| formula | symmetry | system | method | remark | result |
|---|---|---|---|---|---|
| amorphous SiO2 with 4.1 Si-CH3 per nm² | - | recoil ejection of O from the surface, 1.45 nm² slab at 0 K, O launched along the outward normal from 1.86 Å below the top atom, 2 bonds to substrate Si | r²SCAN | not checked against measurements; a learned potential made the glass | unrelaxed removal energy of neutral O (all atoms fixed) 9.09 eV |
| gaseous Se(iPr)⁻ | - | singlet, anion of: isopropylselenium | ωB97X-D3(BJ) | - | distance between the central Se atom and a coordinating C atom 1.967 Å |
| polar orthorhombic ZrO2 (space group Pca2_1) with 3.12% of the cations replaced by Gd and 3.12% by Nb | - | fully relaxed, single Zr30GdNbO64 SQS | r2SCAN+rVV10 | not checked against measurements | Hill-averaged bulk modulus 205 GPa; GH 107 GPa |
| amorphous In-Zn oxide (In:Zn = 1:3) | - | defect-free | HSE06 ΔSCF on r2SCAN geometries | such values missed their lab check; a learned potential made the glass | change in the mean binding-energy difference O 1s less Zn 2p (relative to crystalline ZnO, highest of 4 quenched samples) -0.42 eV; 1σ dispersion over 4 quenched configurations of the change in the site-averaged BE difference, O 1s minus Zn 2p 0.06 eV |
| an O vacancy near the interface of SiO2 on GaN(1-100) | - | 4.3 Å into the amorphous SiO2 from interface 2, at a site bonded to 2 Si, Fermi level at the VBM of GaN, against O2 molecules | HSE06 | one site in one model; not converged with the cell's size; not checked against measurements | formation energy, charge state +2 0.59 eV |
| bare Co(0001) | - | reaction Hf(NMe2)4 → Hf(NMe2)3* + NMe2* (Hf(NMe2)4 = tetrakis(dimethylamido)hafnium) at a full inhibitor layer of (dimethylamino)trimethylsilane (bound by SiMe3(NMe2) → SiC5H14N* + ½ H2; 2.0 per nm²), less one molecule per cell,, 1.47 nm² cell, gas at 10 Pa | transition-state theory on rev-vdW-DF2//r2SCAN+rVV10 | not checked against measurements; an unconfirmed saddle; the inhibitors move aside, over an unknown barrier; with estimated vibrations | base-10 logarithm of the unimolecular rate constant from the adsorbed state in s⁻¹ at 250 °C 10.9; log10(k_−1/s⁻¹) for the reverse step at 250 °C 9.0; log10 of the forward rate per site in s⁻¹ at 250 °C, ignoring the reverse reaction 4.0 |
| titanium impurity at the (10-13)[1-210] symmetric tilt boundary in hexagonal close-packed ruthenium | - | one solute per 0.67 nm² of boundary area | RPBE | the same calculation in r2SCAN missed its lab check | segregation energy at the most stable site, relative to a substitutional site in bulk Ru (negative = favorable segregation) -0.41 eV |
| bare Mo(110) versus amorphous Si3N4 with surface densities of 4.3 nm⁻² NH2 and 4.3 nm⁻² NH | - | initial uptake of MoCl5 after the inhibitor aniline (100 Pa; a full layer wherever it stays), P_prec = 10 Pa | transition-state theory on optB88-vdW//r2SCAN+rVV10 (no better than guessing on published processes) | r2SCAN+rVV10 missed its lab check on sticking probabilities; first steps on ideal surfaces, not a film's selectivity; one patch of a glass that a learned potential made; the slab has a lower form; this approach missed its lab check on selectivity; uptake on Si3N4 may be too high | log10 of the relative uptake rate on Mo(110) versus Si3N4 at 250 °C 0.0; log10 of the relative uptake rate on Mo(110) versus Si3N4 at 550 °C -1.6 |
| Al7BN8 | #8 | Zn interstitial defect (Zn_i), ordered alloy | r²SCAN | - | Bader charge of the Zn atom in charge state +2 1.09 e; Bader charge of the Zn atom in charge state 0 0.70 e |
| gas-phase reaction cyclo[C(CH(CH3)2)CH2CH2C(CH3)CHCH] → cyclo[C(C(CH3)2)CH2CHC(CH3)CHCH] + H2 | - | - | PBE0-D3(BJ) | not checked against measurements | heat of reaction, ΔH, at 298 K 111.9 kJ mol⁻¹; ΔS_rxn (298 K, 1 bar) 128 J/(mol K) |
| InGaZnO4 quenched into the amorphous state at 270 K ps⁻¹ | - | H atom (neighbours Zn at 1.79 Å (which has 4 O), In at 2.06 Å (4 O); nearest O at 2.43 and 2.52 Å) with the most spin in its sphere at interstitial H (charge 0; as H on metal; nearest metals Zn at 1.8 Å, In at 2.1 Å, In at 2.7 Å, Ga at 3.2 Å and In at 3.5 Å) | LAK on r2SCAN geometries | a learned potential made the glass; the structure isn't a minimum in HSE06; this form is never the stable one in HSE06 | ¹H Fermi contact hyperfine coupling 651 MHz; smallest-magnitude principal value of the ¹H hyperfine tensor 648 MHz; intermediate-magnitude principal value of the ¹H hyperfine tensor 649 MHz; largest-magnitude principal value of the ¹H hyperfine tensor 655 MHz |
| Al(CH3)F2 adsorbed on the Rh (111) facet | - | - | detailed balance with unit sticking on optB88-vdW//rev-vdW-DF2 | the same calculation in rev-vdW-DF2 missed its lab check on binding energies; some starts fell apart, so it may be short-lived | lg(k_des/s⁻¹) at T = 200 °C 4.0; lg(k_des/s⁻¹) at T = 300 °C 6.2; lg(k_des/s⁻¹) at T = 400 °C 7.7 |
| β-Ga2O3 | #12 | Ag-for-Ga substitution (Ag_Ga), ground-state configuration in each charge state | DD-r2SCAN | the supercell may bias an open shell's anisotropy; not checked against measurements | change in formation energy per unit tensile biaxial strain in the (001) plane for charge state -1 with the Fermi level at the valence band maximum -198 meV/%; ∂E_form/∂ε for [100] uniaxial loading with free lateral relaxation, tensile strain positive, charge -1, Fermi energy at the VBM -19 meV/% |
| gas-phase dissociative electron attachment e⁻ + BMe2(NHMe) → BMe2⁻ + NHMe | - | - | ωB97M-V//ωB97X-D3(BJ) | not checked against measurements | thermochemical reaction threshold ΔE(0 K) 5.56 eV |
| bromine adatom layer on (110)-oriented tetragonal-phase MoSi2 with Mo/Si surface termination | - | A = 1.25 nm² | harmonic free energies on RPBE//rev-vdW-DF2 | not checked against measurements; rough, and ignores reactions | equilibrium coverage at 200 °C and 10 Pa Br2 5.6 per nm²; equilibrium coverage at 300 °C and 10 Pa Br2 5.6 per nm²; equilibrium coverage at 400 °C and 10 Pa Br2 5.6 per nm² |
| SiC | #216 | Li interstitial at the (111) intrinsic stacking fault, q = +1 | PBEsol on rescaled r2SCAN geometries (VASP) | not checked against measurements; uncertain by about 0.01 eV from the potential step across the fault | minimum segregation energy over sites in the planar fault, for the side of the polar fault on which the defect has the lower energy, negative if bound to the fault 0.232 eV; dopant segregation energy at the most favorable site near the fault, taken from the side of the polar fault with the lower dopant energy, negative values meaning segregation is favored 0.005 eV |
| a-InZnO (In:Zn = 5:1) | - | In atom (bonded to 5 O at 2.07 to 2.27 Å) (the higher in coupling of 2 such), pristine, quenched model 2 | r2SCAN with semicore states | such values missed their lab check, which had only other elements; a learned potential made the glass | nuclear quadrupole interaction constant C_Q(¹¹⁵In) 302 MHz |
| gas-phase ion-pair formation e⁻ + GaMe2Br → GaMe2⁺ + Br⁻ + e⁻ | - | - | ωB97M-V//ωB97X-D3(BJ) | not checked against measurements | thermochemical reaction threshold ΔE(0 K) 6.71 eV |
| W(110) (clean surface) | - | methoxo(methyl)bis(methylcyclopentadienyl)hafnium adsorbed on a full inhibitor layer of aniline (bound by aniline → C6H6N* + ½ H2; 2.0 per nm²), less one molecule per cell,, supercell area of 1.48 nm² | r2SCAN+rVV10 | not checked against measurements | molecular ΔE_ads (negative for binding) -1.95 eV |
| isolated neutral Ti–Rh atom pair | - | lowest electronic state found, classical scattering, repulsive part of the potential, vs. center-of-mass energy | scalar-relativistic CCSD(T) | not checked against measurements; less sure, as one determinant describes the pair poorly | diffusion cross section at 100 eV 3.63 Å²; diffusion cross section at 300 eV 2.37 Å²; diffusion cross section at 1000 eV 1.35 Å²; diffusion cross section at 3000 eV 0.693 Å² |
| SiH2I2 adsorbed on Si-terminated TiSi(210) (axes b < c < a) | - | - | RPBE//rev-vdW-DF2 | the same calculation in rev-vdW-DF2 missed its lab check on binding energies; some starts fell apart, so it may be short-lived | adsorption free energy in the harmonic approximation at 200 °C and 10 Pa 0.54 eV; adsorption free energy in the harmonic approximation at 300 °C and 10 Pa 0.80 eV; adsorption free energy in the harmonic approximation at 400 °C and 10 Pa 1.06 eV |
| the reaction AlBrI* → AlBr* + I* on Al/Sc-terminated Al3Sc(111) | - | - | rev-vdW-DF2 | - | dTS(Al-I), breaking bond 3.02 Å; magnitude of the TS imaginary frequency with the slab atoms held fixed 58 1/cm; q_ads(TS), net Bader charge -0.73 e; change in forward activation energy on including zero-point energy -0.01 eV |
| electron-impact fragmentation of FSO3H gas into the cation SO2(OH)⁺ and the atomic anion F⁻ | - | parent molecule: fluorosulfonic acid | r2SCAN-D4//ωB97X-D3(BJ) | not checked against measurements | thermochemical reaction threshold ΔE(0 K) 10.73 eV |
| gaseous NHSiMe3 | - | name: trimethylsilylaminyl radical | ωB97M-V without VV10//ωB97X-D3(BJ) | not checked against measurements | mean electronic polarisability at zero frequency 10.8 Å³ |